Computed values

Within r²SCAN+U, Mn2VWO6 in P1 (remark: the magnetic order is undecided) is found to have a largest atomic moment of 4.12 μB and a magnetisation of 0.00 T.